Calculated properties

When an isolated pair of neutral Se and Rb atoms (lowest electronic state found, relative to the separate atoms) is calculated with scalar-relativistic CCSD(T) (remark: not checked against measurements), the energy relative to the separated atoms at R = 1.4 Å is 34.77 eV, the energy relative to the separated atoms at R = 1.5 Å is 23.84 eV, the energy relative to the separated atoms at R = 1.6 Å is 16.56 eV, the energy relative to the separated atoms at R = 1.8 Å is 7.691 eV, the energy relative to the separated atoms at R = 2 Å is 2.821 eV and the energy relative to the separated atoms at R = 2.2 Å is 0.191 eV. We ran scalar-relativistic r²SCAN on the ruthenium–lutetium neutral-atom pair in isolation (lowest electronic state found, relative to the separate atoms) (remark: not checked against measurements) and found that its energy relative to the separated atoms at R = 1.4 Å is 22.70 eV, its energy relative to the separated atoms at R = 1.5 Å is 11.38 eV, its energy relative to the separated atoms at R = 1.6 Å is 4.597 eV, its energy relative to the separated atoms at R = 1.8 Å is -1.403 eV and its energy relative to the separated atoms at R = 2 Å is -3.512 eV. We ran scalar-relativistic MP2 on an isolated pair of neutral He and Zr atoms (lowest electronic state found, relative to the separate atoms) (remark: not checked against measurements) and found that its energy relative to the separated atoms at R = 0.7 Å is 75.43 eV, its energy relative to the separated atoms at R = 0.8 Å is 48.16 eV, its energy relative to the separated atoms at R = 0.9 Å is 31.58 eV, its energy relative to the separated atoms at R = 1 Å is 20.88 eV, its energy relative to the separated atoms at R = 1.1 Å is 13.75 eV and its energy relative to the separated atoms at R = 1.2 Å is 8.968 eV. When the carbon–cobalt neutral-atom pair in isolation (lowest electronic state found, relative to the separate atoms) is calculated with scalar-relativistic Hartree-Fock (remark: not checked against measurements), the energy relative to the separated atoms at R = 0.35 Å is 920.3 eV, the energy relative to the separated atoms at R = 0.4 Å is 659.2 eV, the energy relative to the separated atoms at R = 0.45 Å is 478.9 eV, the energy relative to the separated atoms at R = 0.5 Å is 348.4 eV, the energy relative to the separated atoms at R = 0.6 Å is 183.5 eV and the energy relative to the separated atoms at R = 0.7 Å is 96.65 eV. When the argon–ruthenium neutral-atom pair in isolation (lowest electronic state found, relative to the separate atoms) is calculated with scalar-relativistic r²SCAN (remark: not checked against measurements), the energy relative to the separated atoms at R = 1.2 Å is 47.79 eV, the energy relative to the separated atoms at R = 1.3 Å is 31.71 eV, the energy relative to the separated atoms at R = 1.4 Å is 21.23 eV, the energy relative to the separated atoms at R = 1.5 Å is 14.29 eV, the energy relative to the separated atoms at R = 1.6 Å is 9.441 eV and the energy relative to the separated atoms at R = 1.8 Å is 4.116 eV. When an isolated pair of neutral Na and La atoms (lowest electronic state found, relative to the separate atoms) is calculated with scalar-relativistic r²SCAN (remark: not checked against measurements; r2SCAN's free La atom has a configuration that isn't the lowest in CCSD(T)), the energy relative to the separated atoms at R = 1.5 Å is 19.81 eV, the energy relative to the separated atoms at R = 1.6 Å is 14.23 eV, the energy relative to the separated atoms at R = 1.8 Å is 7.058 eV, the energy relative to the separated atoms at R = 2 Å is 3.462 eV, the energy relative to the separated atoms at R = 2.2 Å is 1.650 eV and the energy relative to the separated atoms at R = 2.4 Å is 0.680 eV. When an isolated pair of neutral F and Ba atoms (lowest electronic state found, relative to the separate atoms) is calculated with scalar-relativistic LDA (remark: not checked against measurements), the energy relative to the separated atoms at R = 0.2 Å is 8925.5 eV, the energy relative to the separated atoms at R = 0.25 Å is 5487.0 eV, the energy relative to the separated atoms at R = 0.3 Å is 3630.7 eV, the energy relative to the separated atoms at R = 0.35 Å is 2527.0 eV, the energy relative to the separated atoms at R = 0.4 Å is 1794.3 eV and the energy relative to the separated atoms at R = 0.45 Å is 1292.8 eV. We ran scalar-relativistic CCSD(T) on an isolated pair of neutral Ru and W atoms (lowest electronic state found, relative to the separate atoms) (remark: not checked against measurements; lacks spin-orbit coupling, which matters here) and found that its energy relative to the separated atoms at R = 1.2 Å is 75.89 eV, its energy relative to the separated atoms at R = 1.3 Å is 42.86 eV, its energy relative to the separated atoms at R = 1.4 Å is 22.64 eV, its energy relative to the separated atoms at R = 1.5 Å is 10.43 eV, its energy relative to the separated atoms at R = 1.6 Å is 3.206 eV and its energy relative to the separated atoms at R = 1.8 Å is -2.818 eV. We ran scalar-relativistic LDA on the nitrogen–rhodium neutral-atom pair in isolation (lowest electronic state found, relative to the separate atoms) (remark: not checked against measurements) and found that its energy relative to the separated atoms at R = 1 Å is 26.42 eV, its energy relative to the separated atoms at R = 1.1 Å is 11.40 eV, its energy relative to the separated atoms at R = 1.2 Å is 2.781 eV, its energy relative to the separated atoms at R = 1.3 Å is -2.050 eV, its energy relative to the separated atoms at R = 1.4 Å is -4.554 eV and its energy relative to the separated atoms at R = 1.5 Å is -5.624 eV. We ran scalar-relativistic MP2 on the copper–selenium neutral-atom pair in isolation (lowest electronic state found, relative to the separate atoms) (remark: not checked against measurements) and found that its energy relative to the separated atoms at R = 1.3 Å is 21.19 eV, its energy relative to the separated atoms at R = 1.4 Å is 11.92 eV, its energy relative to the separated atoms at R = 1.5 Å is 5.988 eV, its energy relative to the separated atoms at R = 1.6 Å is 2.244 eV, its energy relative to the separated atoms at R = 1.8 Å is -1.426 eV and its energy relative to the separated atoms at R = 2 Å is -2.553 eV. When the scandium–krypton neutral-atom pair in isolation (lowest electronic state found, relative to the separate atoms) is calculated with scalar-relativistic LDA (remark: not checked against measurements), the energy relative to the separated atoms at R = 0.6 Å is 757.7 eV, the energy relative to the separated atoms at R = 0.7 Å is 471.6 eV, the energy relative to the separated atoms at R = 0.8 Å is 305.1 eV, the energy relative to the separated atoms at R = 0.9 Å is 198.9 eV, the energy relative to the separated atoms at R = 1 Å is 131.0 eV and the energy relative to the separated atoms at R = 1.1 Å is 88.27 eV. When the germanium–lanthanum neutral-atom pair in isolation (lowest electronic state found, relative to the separate atoms) is calculated with scalar-relativistic MP2 (remark: not checked against measurements), the energy relative to the separated atoms at R = 1 Å is 202.8 eV, the energy relative to the separated atoms at R = 1.1 Å is 135.0 eV, the energy relative to the separated atoms at R = 1.2 Å is 90.93 eV, the energy relative to the separated atoms at R = 1.3 Å is 61.16 eV, the energy relative to the separated atoms at R = 1.4 Å is 40.76 eV and the energy relative to the separated atoms at R = 1.8 Å is 5.664 eV. When the iron–ruthenium neutral-atom pair in isolation (lowest electronic state found, relative to the separate atoms) is calculated with scalar-relativistic r²SCAN (remark: not checked against measurements), the energy relative to the separated atoms at R = 0.6 Å is 996.1 eV, the energy relative to the separated atoms at R = 0.7 Å is 534.4 eV, the energy relative to the separated atoms at R = 0.8 Å is 298.3 eV, the energy relative to the separated atoms at R = 0.9 Å is 172.7 eV, the energy relative to the separated atoms at R = 1 Å is 101.6 eV and the energy relative to the separated atoms at R = 1.1 Å is 59.30 eV. When an isolated pair of neutral Al and Ag atoms (lowest electronic state found, relative to the separate atoms) is calculated with scalar-relativistic PBE0 (remark: not checked against measurements), the energy relative to the separated atoms at R = 1.8 Å is 1.414 eV, the energy relative to the separated atoms at R = 2 Å is -0.659 eV and the energy relative to the separated atoms at R = 2.2 Å is -1.552 eV. When the argon–indium neutral-atom pair in isolation (lowest electronic state found, relative to the separate atoms) is calculated with scalar-relativistic r²SCAN (remark: not checked against measurements), the energy relative to the separated atoms at R = 0.25 Å is 9232.9 eV, the energy relative to the separated atoms at R = 0.3 Å is 6170.0 eV, the energy relative to the separated atoms at R = 0.35 Å is 4196.2 eV, the energy relative to the separated atoms at R = 0.4 Å is 2941.7 eV, the energy relative to the separated atoms at R = 0.45 Å is 2132.8 eV and the energy relative to the separated atoms at R = 0.5 Å is 1589.3 eV. We ran scalar-relativistic ωB97M-V on the bromine–cesium neutral-atom pair in isolation (lowest electronic state found, relative to the separate atoms) (remark: not checked against measurements) and found that its energy relative to the separated atoms at R = 2.2 Å is 0.532 eV, its energy relative to the separated atoms at R = 2.4 Å is -2.019 eV and its energy relative to the separated atoms at R = 2.6 Å is -3.340 eV.